Simulation summary

We ran LDA on r²SCAN+rVV10 geometries on a free-standing (0001) film of 7 cation layers cut from wurtzite (P63mc) ZnO (2×2 cell, with 2 × (OH⁻ added on the positive face and H⁺ added on the negative face), doped with 1 Ga for Zn and 1 N for O per 36 Å² cell, dopants in the outermost cation layer at the polarization's negative face) (remark: the same calculation in r2SCAN+rVV10 missed its lab check) and found that its segregation energy from the film's middle (negative if favorable) is -1.209 eV per Ga.